Calculated properties

Ti$_{2}$VRh$_{9}$ (space group #123) / r2SCAN / imaginary dielectric function ε$_{2}$ (interband only) at 0.5 eV: 38 / imaginary dielectric function ε$_{2}$ (interband only) at 0.75 eV: 39 / imaginary dielectric function ε$_{2}$ (interband only) at 1 eV: 59 / imaginary dielectric function ε$_{2}$ (interband only) at 1.25 eV: 50 / imaginary dielectric function ε$_{2}$ (interband only) at 1.5 eV: 64 / imaginary dielectric function ε$_{2}$ (interband only) at 2 eV: 48
V12Sn3Ge (space group Pmmm) / r2SCAN / shortest V–V distance: 2.28 Å / shortest V–Ge distance: 2.62 Å / shortest V–Sn distance: 2.75 Å
K2AgGeBr5 (space group Cmc21) / r2SCAN+rVV10 / conduction-band effective mass: 0.67 m_0
BaYMnSe$_{4}$ (space group #2) / r2SCAN / mean combined spin moment of each Mn atom and the polarization it induces: 4.62 μ_B
NiRu2Pt8 (space group C2/m) / r2SCAN / net magnetization: 0.27 T / DOS spin polarization at E$_{F}$: 8 %
La5CoSn2 (space group Pbam) / r2SCAN / relative change in magnetic moment per unit volumetric strain, (dM/M)/(dV/V): 4.60 / bulk modulus B: 45.3 GPa
C$_{2}$H$_{10}$GaN (space group #15) / HSE06 / computed E$_{g}$^dir: 6.44 eV / computed E$_{gap}$ with SO coupling: 6.43 eV
Tl3PrTm2Se6 (space group C2/m) / r2SCAN+rVV10 (remark: 4f levels left out) / energy above the convex hull: 6 meV atom⁻¹ / ρ: 7.54 g/cm^3 / ΔH$_{f}$ (incl. SOC): -1.550 eV/atom
CH$_{4}$O$_{2}$N$_{2}$ (space group #19) / r2SCAN+rVV10 / stiffness coefficient c$_{44}$: 19.7 GPa / stiffness coefficient c$_{55}$: 15.8 GPa / stiffness coefficient c$_{66}$: 8.2 GPa
Sr$_{2}$Ti$_{13}$O$_{22}$ (space group #5) / r2SCAN+U / separation of the two highest valence bands in the VBM spin channel: 0.01 eV
Ni3Cu (space group R-3m) / r2SCAN / absorptive part ε$_{2}$ of the interband dielectric function averaged from 800 to 2500 nm: 38
HfZr$_{2}$Ni$_{2}$Pd$_{2}$As$_{4}$ (space group #6) / r2SCAN / mean Bader effective charge Q$_{B}$ of Hf: 1.77 e / mean Bader effective charge Q$_{B}$ of Zr: 1.61 e / mean Bader effective charge Q$_{B}$ of Ni: -0.17 e / mean Bader effective charge Q$_{B}$ of Pd: -0.46 e / mean Bader effective charge Q$_{B}$ of As: -0.93 e
HfNiSi (space group #62) / r2SCAN / mean Bader effective charge Q$_{B}$ of Hf: 1.59 e / mean Bader effective charge Q$_{B}$ of Ni: -0.65 e / mean Bader effective charge Q$_{B}$ of Si: -0.94 e
Na$_{2}$SnHBr$_{5}$ (space group #36) / r2SCAN+rVV10 / mean Bader atomic volume of sodium: 10.6 Å3 / mean Bader atomic volume of tin: 23.3 Å3 / mean Bader atomic volume of hydrogen: 4.8 Å3 / mean Bader atomic volume of bromine: 38.5 Å3
YBiIrO6 (space group P-31c) / r2SCAN / stiffness coefficient c$_{11}$: 231 GPa / stiffness coefficient c$_{12}$: 113 GPa / stiffness coefficient c$_{13}$: 88.4 GPa / stiffness coefficient c$_{33}$: 114 GPa / stiffness coefficient c$_{44}$: 70.6 GPa / stiffness coefficient c$_{15}$: 8.4 GPa
RbInHfCl$_{6}$ (space group #163) / r2SCAN+rVV10 / computed spin-orbit-corrected direct band-gap energy: 2.96 eV